Computed values

When Sr₆Au(CN₂)₂N₃ (P2₁2₁2, orthorhombic) is calculated with r2SCAN, the electrons per atom (filled shells, Au 5d) is 9.4, the band centre from the valence band top (filled shells, Au 5d) is -4.21 eV, the electrons per atom (filled shells, C 2p) is 2.0, the band centre from the valence band top (filled shells, C 2p) is -6.61 eV, the electrons per atom (filled shells, N 2p) is 4.4 and the band centre from the valence band top (filled shells, N 2p) is -2.90 eV.
When La₃TeO₇ (Cmcm, orthorhombic) is calculated with r2SCAN, the electrons per atom (filled shells, Te 5p) is 1.5, the band centre from the Fermi level (filled shells, Te 5p) is -7.07 eV, the electrons per atom (filled shells, O 2p) is 4.8 and the band centre from the Fermi level (filled shells, O 2p) is -4.08 eV.
We ran r2SCAN+U on ZnFe₃(P₂O₇)₂ (P2₁/c, monoclinic) and found that its electrons per atom (filled shells, O 2p) is 4.9 and its band centre from the valence band top (filled shells, O 2p) is -4.84 eV.
We ran r2SCAN+rVV10 on C₁₆H₁₄Ag₂CuN₆ (C2/c, monoclinic) and found that its electrons per atom (filled shells, Cu 3d) is 9.3, its band centre from the valence band top (filled shells, Cu 3d) is -2.60 eV, its electrons per atom (filled shells, Ag 4d) is 9.7, its band centre from the valence band top (filled shells, Ag 4d) is -3.18 eV, its electrons per atom (filled shells, C 2p) is 2.8 and its band centre from the valence band top (filled shells, C 2p) is -4.77 eV.
We ran r2SCAN on VFe₂Ru (F4̄3m, cubic) and found that its electrons per atom (filled shells, V 3d) is 3.8, its band centre from the Fermi level (filled shells, V 3d) is -2.58 eV, its electrons per atom (filled shells, Fe 3d) is 6.7, its band centre from the Fermi level (filled shells, Fe 3d) is -2.89 eV, its electrons per atom (filled shells, Ru 4d) is 7.4 and its band centre from the Fermi level (filled shells, Ru 4d) is -3.21 eV.
When C₂₄H₂₂Cl₂N₄O₆ (P1̄, triclinic) is calculated with r2SCAN+rVV10, the electrons per atom (filled shells, N 2p) is 3.3, the band centre from the valence band top (filled shells, N 2p) is -6.52 eV, the electrons per atom (filled shells, Cl 3p) is 5.1 and the band centre from the valence band top (filled shells, Cl 3p) is -3.64 eV.
We ran r2SCAN on TiPdZn₆ (Amm2, orthorhombic) and found that its electrons per atom (filled shells, Ti 3d) is 3.4, its band centre from the Fermi level (filled shells, Ti 3d) is -1.47 eV, its electrons per atom (filled shells, Pd 4d) is 9.6, its band centre from the Fermi level (filled shells, Pd 4d) is -3.34 eV, its electrons per atom (filled shells, Zn 3d) is 10 and its band centre from the Fermi level (filled shells, Zn 3d) is -7.68 eV.
We ran r2SCAN+rVV10 on C₁₄H₁₂BClN₂O₂ (C2/m, monoclinic) and found that its electrons per atom (filled shells, O 2p) is 4.9, its band centre from the valence band top (filled shells, O 2p) is -3.30 eV, its electrons per atom (filled shells, N 2p) is 3.6, its band centre from the valence band top (filled shells, N 2p) is -3.62 eV, its electrons per atom (filled shells, Cl 3p) is 5.1 and its band centre from the valence band top (filled shells, Cl 3p) is -2.72 eV.